Formula & System & Method & Remark & Mean tilt of the tails from the surface normal [degrees] \\
\hline
bare m-HfO$_2$(001) surface & ordered monolayer of the amine C4H11N (R-NH2 → RNH2*, R = butyl), coverage 2.53 molecules nm⁻², 2 per surface cell & rev-vdW-DF2 & this kind of calculation missed its lab check; such tilts were far too large; includes a rearrangement of the surface & 65 \\
bare Cu(100) substrate & ordered monolayer of the phosphonic acid C6H7O3P (R-PO(OH)2 → RPO3H* + ½ H2, R = phenyl), coverage 5.26 molecules nm⁻², 2 per surface cell & rev-vdW-DF2 & this kind of calculation missed its lab check; such tilts were far too large; a proton has passed between the heads, so the equation gives their average form & 7 \\
H-passivated Si(111) surface with one H per top-layer Si & ordered monolayer of the alkene C14H12 (Si-H* + R-CH=CH2 → Si-CH2CH2R*, R = biphenyl-4-yl), coverage 3.13 molecules nm⁻², 2 per surface cell & rev-vdW-DF2 & this kind of calculation missed its lab check; such tilts were far too large & 45 \\
bare Mo(110) substrate & ordered monolayer of the alkyne C8H6 (R-C≡CH → RCC* + ½ H2, R = phenyl), coverage 4.77 molecules nm⁻², 2 per surface cell & rev-vdW-DF2 & this kind of calculation missed its lab check; such tilts were far too large & 11 \\
bare m-ZrO$_2$($\bar{1}$11) surface & ordered monolayer of the carboxylic acid C7H6O2 (R-COOH → RCOO* + H*, R = phenyl, H* on a surface anion), coverage 4.51 molecules nm⁻², 2 per surface cell & rev-vdW-DF2 & this kind of calculation missed its lab check; such tilts were far too large & 18 \\
bare Ru(0001) substrate & ordered monolayer of the alkyne C6H10 (R-C≡CH → RCC* + ½ H2, R = butyl), coverage 4.54 molecules nm⁻², 2 per surface cell & rev-vdW-DF2 & this kind of calculation missed its lab check; such tilts were far too large & 45.5 \\
bare m-WO$_3$(001) surface & ordered monolayer of the carboxylic acid C9H18O2 (R-COOH → RCOO* + H*, R = octyl, H* on a surface anion), coverage 3.69 molecules nm⁻², 2 per surface cell & rev-vdW-DF2 & this kind of calculation missed its lab check; such tilts were far too large; protons moved, so the layer isn't quite the equation's product & 48 \\
bare Ir(111) & ordered monolayer of the thiol C4H10S (R-SH → RS* + ½ H2, R = butyl), 4.49 molecules per nm², 2 per cell & rev-vdW-DF2 & this kind of calculation missed its lab check; such tilts were far too large & 39 \\